RPBE//r2SCAN+rVV10 run on 6-coordinate surface site on α-AlF3(01-12), reaction Al(NH3)* + 3 F* → Al vacancy + AlF3(NH3)(g) at a top Al atom (originally bonded to 6 F), surface area of 1.92 nm² per cell (remark: not checked against measurements; a state may be metastable) finished: desorption energy of the volatile etch product = 2.99 eV
rev-vdW-DF2//r2SCAN+rVV10 run on β-ZrF4(100) with one added ZrF4 unit, reaction ZrBr* + 3 F* → ZrF3Br(g) at the added Zr atom (originally bonded to 6 F), 1.54 nm² cell (remark: not checked against measurements) finished: desorption energy of the volatile etch product = 1.26 eV
ωB97M-V//r2SCAN+rVV10 run on (110) surface of CuCl, reaction Cu(CNCH3)* + Cl* → Cu vacancy + CuCl(CNCH3)(g) at a top Cu atom (originally bonded to 3 Cl), surface area of 1.60 nm² per cell (remark: not checked against measurements; the whole slab distorted, so it may not be the real surface) finished: desorption energy of the volatile etch product = 1.79 eV
RPBE//r2SCAN+rVV10 run on HfF4(100) with a single HfF4 unit added, reaction HfI2* + 2 F* → HfF2I2(g) at the added Hf atom (originally bonded to 6 F), surface area of 1.52 nm² per cell (remark: not checked against measurements) finished: desorption energy of the volatile etch product = -0.41 eV
rev-vdW-DF2//r2SCAN+rVV10 run on CoCl2(10-14) with a single CoCl2 unit added, reaction Co(NMe3)* + 2 Cl* → CoCl2(NMe3)(g) at the added Co atom (originally bonded to 4 Cl), surface area of 1.49 nm² per cell (remark: not checked against measurements) finished: desorption energy of the volatile etch product = 1.85 eV
rev-vdW-DF2//r2SCAN+rVV10 run on (100) surface of AgCl, reaction Ag(TMEDA)* + Cl* → Ag vacancy + AgCl(TMEDA)(g) (TMEDA = tetramethylethylenediamine) at a top Ag atom (originally bonded to 4 Cl), surface area of 1.81 nm² per cell (remark: not checked against measurements; the whole slab distorted, so it may not be the real surface) finished: desorption energy of the volatile etch product = 1.99 eV
RPBE//r2SCAN+rVV10 run on (10-10) surface of LaCl3, reaction La(SCH3)* + 2 Cl* → La vacancy + LaCl2(SCH3)(g) at a top La atom (originally bonded to 8 Cl), surface area of 1.96 nm² per cell (remark: not checked against measurements) finished: desorption energy of the volatile etch product = 2.47 eV
ωB97M-V//r2SCAN+rVV10 run on fluorinated monoclinic HfO2(-111) surface at a F coverage of 18.3 nm⁻², reaction Hf(NH2)2* + 2 F* → Hf vacancy + HfF2(NH2)2(g) at a top Hf atom (originally bonded to 6 F; already out on the surface, 6.3 Å from its lattice site), on a reconstructed surface, cell area 1.31 nm² (remark: not checked against measurements; the surface has many rebuilt forms, and lower ones may exist; the surface is metastable, as it has a lower form) finished: desorption energy of the volatile etch product = 3.33 eV